Task: estimate the r2SCAN+rVV10//rev-vdW-DF2 result for the elementary step Rh(CH2CHCH2)3* + H* → Rh(CH2CHCH2)2* + CH3CHCH2* on Rh(111) (remark: this method puts whole depositions too far uphill; the slab's lower magnetic state isn't used).
Answer: ΔE_r (each adsorbed species calculated separately) -2.34 eV

Q: What does optB88-vdW//r2SCAN+rVV10 give for the reaction O-H* + TiCl4 → O-TiCl3* + HCl on a-Al2O3 (7.2 OH/nm²) (1.11 nm² periodic slab model) (remark: not checked against measurements; one patch of a glass that a learned potential made; other bonds change too; the slab has a lower form)?
A: The reaction energy before product desorption, relative to the separated reactants is -1.33 eV, the reaction energy including product desorption, relative to the separated reactants is -0.86 eV and the desorption energy of the gaseous by-product is 0.47 eV.

Task: estimate the HSE06-D3(BJ)//r2SCAN+rVV10 result for the reaction nPrCOOH → C4H7O2* + H* (by O-H scission, opening one of the surface's Si-O bonds; nPrCOOH = butanoic acid) on methyl-terminated amorphous SiO2 with residual OH (2.8 Si-CH3 and 1.4 OH per nm²), a model of SiOCH (1.45 nm² periodic slab model) (remark: not checked against measurements; one patch of a glass that a learned potential made; the slab may have a lower form).
Answer: reaction energy before product desorption, relative to the separated reactants -0.05 eV

Q: What does rev-vdW-DF2 give for the formation of H* and O* from OH* on a γ-TiAl(110) slab terminated by its Al layer (remark: not checked against measurements)?
A: The ΔE_r (each adsorbed species calculated separately) is -1.37 eV.

Q: What does optB88-vdW//rev-vdW-DF2 give for the reaction Ti(NH)I3* → TiNI3* + H* on N/Ti-terminated TiN(100) (remark: this method puts whole depositions too far uphill)?
A: The ΔE_r (each adsorbed species calculated separately) is 0.89 eV.

Q: What does RPBE//rev-vdW-DF2 give for *MoO2F → *MoO2 + *F on Mo(110) predosed with silicon to 16.9 atoms nm⁻² (periodic surface cell of 1.12 square nanometres) (remark: this method puts whole depositions too far uphill; the surface itself rearranges; the layer rearranges into a higher form than its reference, and a lower one may exist; an adsorbed state may be short-lived)?
A: The ΔE_r (each adsorbed species calculated separately) is -0.98 eV.

Task: estimate the RPBE//rev-vdW-DF2 result for the reaction Co(CH2CHCH2)(CO)3* + H* → Co(CO)3* + CH3CHCH2* on Al/Co-terminated CoAl(110) (remark: this method puts whole depositions too far uphill).
Answer: ΔE_r (each adsorbed species calculated separately) -2.39 eV

Task: estimate the optB88-vdW//r2SCAN+rVV10 result for the reaction Ru(tmm)(CO)3 → Ru(tmm)(CO)2* + CO (Ru(tmm)(CO)3 = tricarbonyl(trimethylenemethane)ruthenium) at a full inhibitor layer of (dimethylamino)trimethylsilane (bound by SiMe3(NMe2) + H* → SiC3H9* + C2H7N; 2.5 per nm²) on amorphous HfO2 with 6.7 OH per nm² (1.19 nm² cell) (remark: not checked against measurements; one patch of a glass that a learned potential made).
Answer: reaction energy before product desorption, relative to the separated reactants 1.56 eV

Q: What does HSE06-D3(BJ)//r2SCAN+rVV10 with a CCSD(T) cluster correction give for the reaction N-SiH2I* + NH2 → N-SiHI* + NH3 (hydrogen abstraction by a radical; following N-H* + SiH2I2 → N-SiH2I* + HI; the grafted Si is bonded to one NH of the surface) on β-Si3N4(0001) with respective NH2 and NH surface densities of 6.0 and 6.0 nm⁻² (computational cell spanning 1.50 nm^2) (remark: not checked against measurements)?
A: The energy of reaction ΔE_r (reactants and products both separated) is -0.87 eV, the relative energy of the adsorbed product state before desorption (separated reactants = 0) is -1.16 eV and the desorption energy of the gas-phase product is 0.29 eV.

Task: estimate the HSE06-D3(BJ)//r2SCAN+rVV10 result for the reaction Si (adatom) + Ga (top layer) → Si (top layer) + Ga (adatom) (an adatom's exchange into the top layer) on clean GaSb (110) facet (1.58 nm² simulation cell) (remark: not checked against measurements).
Answer: energy of reaction -0.71 eV

Task: estimate the r2SCAN+rVV10//rev-vdW-DF2 result for *CHNH2 → *CNH2 + *H on the Si/Ti-terminated Ti5Si3(0001) facet (remark: not checked against measurements; run without spin, with rev-vdW-DF2's change with spin added; the program warned about an electronic state).
Answer: ΔE_r (each adsorbed species calculated separately) -0.96 eV

Q: What does r2SCAN+rVV10//rev-vdW-DF2 give for CH2NH_ads → CHNH_ads + H_ads on aluminum-terminated RuAl(100) (remark: not checked against measurements)?
A: The ΔE_r (each adsorbed species calculated separately) is 0.39 eV.